First-principles data

Compound & Symmetry & Theory & Remark & Result \\
\hline
fcc Al (111)/rock-salt KI (110) contact, coincidence cell 3 & - & r2SCAN+rVV10 with HSE06 band edges & this method failed a lab check: a barrier's change between two metals on one substrate & Schottky barrier height for electrons 2.16 eV; Schottky barrier height for holes 2.55 eV \\
R-3c LaAlO3(01-12) on I41/a CaMoO4(001) & - & r2SCAN+rVV10 & - & shortest interfacial contact distance 2.25 angstrom \\
Zr₅N₂ & #15 & r²SCAN & - & first-step mass gain due to Mg uptake 5.0 % \\
trigonal Ta₂C (0001) on orthorhombic NiSi (011) & - & r2SCAN+rVV10 & - & work of separation 4.91 J m-2; shortest interfacial contact distance 2.55 angstrom; Φ(Ta₂C) − Φ(NiSi) 0.282 eV \\
orthorhombic Sb₂S₃ (100) with a tetragonal NdOBr (001) overlayer & - & r2SCAN+rVV10 with HSE06 band edges & 4f levels left out & barrier height for holes going from NdOBr to Sb₂S₃ -1.95 eV; barrier height for electrons going from Sb₂S₃ to NdOBr 1.76 eV \\
hexagonal Ti (101̄0) on cubic BaS (100) & - & r2SCAN+rVV10 & - & shortest interfacial contact distance 2.44 angstrom; interface dipole 1.86 eV \\
Pm-3m Sr3SnO(110) on F-43m InAs(110) & - & r2SCAN+rVV10 & - & shortest interfacial contact distance 2.74 angstrom; interface dipole -2.30 eV \\
TiO₂ (110) [P4₂/mnm] on ε-GaSe (0001) & - & r2SCAN+rVV10 & - & work of separation 0.276 J m-2; shortest interfacial contact distance 3.02 angstrom; interface dipole 0.359 eV \\
Sb/ZnSe (110) Schottky junction & - & r²SCAN & - & interfacial energy 0.627 J m-2 \\
Rh(001) on AlF3(11−20) (rhombohedral trifluoride structure) & - & r2SCAN+rVV10 & this method failed a lab check: a work of adhesion's change between two substrates & work of separation 0.490 J m-2; min(W_sep, 2γ_metal) 0.492 J m-2; equilibrium contact angle 147 deg \\
R-3m Bi2Se3(0001) on F-43m BN(110) & - & r2SCAN+rVV10 with HSE06 band edges & - & barrier height for holes going from Bi₂Se₃ to BN 1.94 eV; barrier height for electrons going from BN to Bi₂Se₃ -3.63 eV \\
hexagonal TaSi₂ (0001) on trigonal HfSe₂ (0001) & - & r2SCAN+rVV10 & this method failed a lab check: work of separation & work of separation 0.693 J m-2 \\